Simulation summary

rhombohedral magnesium aluminum gallium oxide Mg₂AlGa₃O₈ (R3̄m); TASK; theoretical band gap: 5.71 eV
rhombohedral intermetallic SrYAlGa₃ (R3m); HSE06; theoretical band gap: 0.00 eV
trigonal Al₆As₅N (P31m); HSE06; theoretical band gap: 1.56 eV
orthorhombic Si₂GeSn (Fmm2), at 2 GPa; PBEsol; theoretical band gap: 0.00 eV
monoclinic lead zinc selenide Pb₃Zn₂Se₅ (C2/m), on the lattice of Pb3Zn2S5; r2SCAN; theoretical band gap: 0.41 eV
monoclinic cesium zinc arsenide CsZnAs (C2/m); r²SCAN0; theoretical band gap: 2.59 eV
triclinic HfSe₂Cl₂ (P1̄); LDA; theoretical band gap: 1.22 eV
rhombohedral intermetallic Sc₂Ir₃Ga (R3̄m); HSE06; theoretical band gap: 0.00 eV
cristobalite-type PNO (I2₁2₁2₁); PBEsol+D3; theoretical band gap: 4.67 eV
orthorhombic iridium indium boride Ir₂In₂B (Immm), at 1.5 GPa; LDA; theoretical band gap: 0.00 eV
rhombohedral Y₂MgGeO₆ (R3̄); GW (G₀W₀@r²SCAN); theoretical band gap: 7.32 eV
trigonal barium calcium tantalum oxide Ba₃CaTa₂O₉ (P3̄m1); HSE06; theoretical band gap: 4.82 eV
cubic scandium tin selenide Sc₂SnSe₄ (Fd3̄m); DSH; theoretical band gap: 1.39 eV
trigonal calcium magnesium sulfide Ca₂MgS₃ (P3̄m1); evGW0@PBEsol; theoretical band gap: 4.45 eV
tetragonal zirconium vanadium copper nitride ZrV₂CuN (P4/mmm); PBEsol; theoretical band gap: 0.00 eV
half-Heusler IrTiAs (F4̄3m), -1% biaxial strain in the (001) plane; PBE0; theoretical band gap: 2.28 eV
orthorhombic K₃CsH₃Br (Pmmm); HSE06; theoretical band gap: 3.66 eV
tetragonal intermetallic AuAgCu₂ (I4/mmm); LDA; theoretical band gap: 0.00 eV
tetragonal intermetallic TiPtNiZn (I4̄m2), -2.25% uniaxial strain along [100], other dimensions held; MGGAC; theoretical band gap: 0.00 eV
tetragonal intermetallic Zr₄LiZn₃ (P4/mmm); BLYP; theoretical band gap: 0.00 eV
PdCu4Sb (F-43m), +3.38% shear strain between [001] and [110]; HSE06; theoretical band gap: 0.00 eV
orthorhombic intermetallic TaRh₂ (Cmmm), -1.6% biaxial strain in the (001) plane; HSE06; theoretical band gap: 0.00 eV
WC-type VN; PBEsol+DMFT; theoretical band gap: 0.00 eV [measured: VN (NaCl type, Fm-3m): band gap = 0 eV (a metal, no gap)]
monoclinic cadmium mercury zinc sulfide CdHg₂ZnS₄ (Cm), -1.5% uniaxial strain along [100]; GW (G₀W₀@HSE06); theoretical band gap: 1.51 eV